Al3BN2Sb2 (space group No. 156) by optB86b-vdW → E_f -0.4 eV/atom